{"compound": "PdNiBi2", "space_group": "P-3m1", "method": "PBE", "lowest zone-center optical phonon frequency (negative if imaginary) [1/cm]": 86.97}